Simulation summary

crystal & space group & method & net magnetic moment μ [μB per atom] \\
\hline
InPS$_{4}$ & I$\bar{4}$, tetragonal & r2SCAN+rVV10 & 0.0 \\
SrMgSbH & P3m1, trigonal & r²SCAN & 0.0 \\
Pb$_{4}$OSe$_{3}$ & P2$_{1}$/m, monoclinic & r2SCAN+rVV10 & 0.0 \\
PtCuBe2 & P21 & r²SCAN & 0.0 \\
(NF$_{4}$)(HF$_{2}$) & I$\bar{4}$m2, tetragonal & r2SCAN+D3 & 0.0 \\
cubic perovskite potassium magnesium hydride & - & HSE & 0.0 \\
Sc2TaSn2B4 & P-6m2 & r²SCAN & 0.0 \\
NaLi$_{3}$O & R3m, rhombohedral & r²SCAN & 0.0 \\